First-principles data

formula	space group	case	method	remark	ΔEf [eV atom⁻¹]	experiment
ordered Ni2Ge0.5Sn0.5	P-6m2	-	r2SCAN	-	-0.14	-
Mn3Ir3Sn2	P4mm	-	PBEsol	-	0.03	-
PbSrHf2O6	P4/mmm	-	r2SCAN	-	-3.28	-
LiRuPb2	Fm-3m	-	SevenNet-l3i5 (machine-learned potential)	-	0.06	-
Cu2ZrPd	P4/mmm	-	PBE	doubtful: it includes the strain energy of another functional's geometry	-0.11	-
AgCuSe	Cmcm	-	r2SCAN	-	-0.11	-
NaLaPb2O6	P4/mmm	-	PBE	doubtful: it includes the strain energy of another functional's geometry	-1.50	-
W3MoO12	Pmm2	-	r2SCAN	-	-2.24	-
TaMoS2Te2	P3m1	-	LDA	doubtful: it includes the strain energy of another functional's geometry	-0.65	-
As8Te9	R-3m	-	PBE+D3(BJ)	-	0.00	-
Ca4ScNbSe8	C2/m	-	PBEsol	-	-1.50	-
Li3Cl2F	I4/mmm	-	SevenNet-0+D3(BJ) (machine-learned potential)	-	-2.26	-
Ba3Cu2As4	C2/m	-	PET-OMat-S (machine-learned potential)	-	-0.71	-
Zr2Ti2CN3	R-3m	-	LDA	doubtful: it includes the strain energy of another functional's geometry	-1.84	-
GeNb3C3Sn	Pm	-	PBE	doubtful: it includes the strain energy of another functional's geometry	0.34	-
V3S4Se2	P-3m1	-	PBE	doubtful: it includes the strain energy of another functional's geometry	-0.82	-
Y2Fe5Ni5	Amm2	-	MACE-MPA-0 (machine-learned potential)	-	-0.17	-
NbPt3SSe7	P3m1	-	PET-OMat-S (machine-learned potential)	doubtful: it includes the strain energy of another functional's geometry	-0.49	-
InAlAsBi	R3m	-	SCAN	-	-0.19	-
MnO2	Fd-3m	-	PBE	-	-1.64	MnO2 (phase not stated): formation enthalpy = -519.7 kJ/mol (298 K)
Ti3Pt3GeSi2	P-62m	-	r2SCAN+rVV10	doubtful: it includes the strain energy of another functional's geometry	-0.97	-
Y2AgCuCl8	P-4	-	PBE	-	-1.64	-
MnAs	P6_3/mmc	initially wurtzite	LDA	not the ground state	0.22	formation enthalpy = -57.7 kJ/mol (NiAs type, 298 K)
In2GaYN4	P3m1	-	PET-MAD-S 1.6 (machine-learned potential)	-	-0.58	-
TaZrTi2Si4	Pm	-	MACE-MPA-0 (machine-learned potential)	-	-0.72	-
Ni2CuSn	Pmm2	-	r2SCAN+rVV10	doubtful: it includes the strain energy of another functional's geometry	-0.10	-
ordered ZnS0.375Se0.375Te0.25	P3m1	-	PBE	-	-0.64	-
MnFe3B4	Pm	-	MACE-MPA-0 (machine-learned potential)	-	-0.42	-
PbZn2SeTe2	Cm	-	MACE-MPA-0 (machine-learned potential)	-	-0.42	-
Hf2Te2P	-	two-dimensional crystal	PBEsol	-	-1.04	-
NaCuH2O2	Pccm	-	PBE	-	-0.84	-
InNa3O2	Pmmm	-	PBE	-	-0.93	-